Calculated properties

At the PBEsol level, tetragonal AuLa2LiO2Te2 [P-4m2] (in the LiLa2AuO2Se2 lattice) shows an average nearest-neighbor distance of 2.518 Å and a mean Te-site bond distance (CN = 4) of 2.687 Å.

According to PBEsol, hexagonal SiP2O7 [P63/m] ((0001) plane strained biaxially by +2%, remaining dimensions unchanged) has an average nearest-neighbor distance of 1.553 Å, a shortest center-to-vertex distance in the P coordination polyhedron of 1.522 Å and a maximum first-shell bond length around phosphorus of 1.574 Å.

According to r2SCAN, rhombohedral Mo3S4 [R-3] (-2.25% strain along [1-100], no Poisson relaxation) has an average nearest-neighbor distance of 2.409 Å, a shortest center-to-vertex distance in the S coordination polyhedron of 2.405 Å and a maximum first-shell bond length around sulfur of 2.455 Å.

At the r2SCAN level, ScPdSn [P-62m] (+2% uniaxial strain along [0001], other dimensions held) shows an average nearest-neighbor distance of 2.819 Å, a shortest center-to-vertex distance in the Pd coordination polyhedron of 2.750 Å and a maximum first-shell bond length around palladium of 2.956 Å.

At the r2SCAN level, monoclinic Au4V [C2/m] ((100) plane strained biaxially by +3%, remaining dimensions unchanged) shows an average nearest-neighbor distance of 2.886 Å, a shortest center-to-vertex distance in the V coordination polyhedron of 2.906 Å and a maximum first-shell bond length around vanadium of 2.965 Å.

At the r²SCAN+D3(BJ) level, monoclinic TeBr [C2/m] (sheared by +3.38% between the [010] and [100] axes) shows an average nearest-neighbor distance of 2.741 Å, a shortest center-to-vertex distance in the Br coordination polyhedron of 2.570 Å and a maximum first-shell bond length around bromine of 2.945 Å.

According to r2SCAN, monoclinic TaSnO3 [C2] ((100) plane strained biaxially by +1.6%, remaining dimensions unchanged) has an average nearest-neighbor distance of 2.046 Å, a shortest center-to-vertex distance in the Ta coordination polyhedron of 1.936 Å and a maximum first-shell bond length around tantalum of 2.026 Å.

At the r2SCAN level, tetragonal GaNiCo2 [P4/mmm] (in the Pt2NiGa lattice) shows an average nearest-neighbor distance of 2.661 Å and a mean Co-site bond distance (CN = 12) of 2.693 Å.

According to r2SCAN, Al5P2As2Sb [C2] (on the lattice of Ga5P2As2Sb) has an average nearest-neighbor distance of 2.413 Å and a mean Al-site bond distance (CN = 4) of 2.458 Å.

According to PBEsol, tetragonal SmB5C [P4mm] ((001) plane strained biaxially by +1%, remaining dimensions unchanged) has an average nearest-neighbor distance of 1.805 Å, a shortest center-to-vertex distance in the C coordination polyhedron of 1.541 Å and a maximum first-shell bond length around carbon of 1.677 Å.

According to HSE06, Cs2CdSe2 [Ibam] (on the lattice of Cs2CdS2) has an average nearest-neighbor distance of 2.995 Å and a mean Se-site bond distance (CN = 2) of 2.661 Å.

At the HSE06 level, trigonal ordered Mg0.125Hg0.5Zn0.375Se [P3m1] (in the MgHg4Zn3S8 lattice) shows an average nearest-neighbor distance of 2.430 Å and a mean Se-site bond distance (CN = 4) of 2.477 Å.

According to PBEsol, monoclinic Ni4Pt3Co2Mn3 [P2/m] (sheared by +3.38% between the [100] and [010] axes) has an average nearest-neighbor distance of 2.519 Å, a shortest center-to-vertex distance in the Pt coordination polyhedron of 2.523 Å and a maximum first-shell bond length around platinum of 2.663 Å.

At the PBEsol level, tetragonal CdYAsO [P4/nmm] (in the YZnAsO lattice) shows an average nearest-neighbor distance of 2.463 Å and a mean Cd-site bond distance (CN = 8) of 2.733 Å.

According to r2SCAN, trigonal RhBaSO6 [P312] (sheared by +0.75% between the [0001] and [11-20] axes) has an average nearest-neighbor distance of 1.813 Å, a shortest center-to-vertex distance in the Ba coordination polyhedron of 2.637 Å and a maximum first-shell bond length around barium of 2.671 Å.

At the PBEsol level, tetragonal Mg2CaGe2 [I4/mmm] (in the BaMg2Ge2 lattice) shows an average nearest-neighbor distance of 2.833 Å and a mean Ca-site bond distance (CN = 16) of 3.580 Å.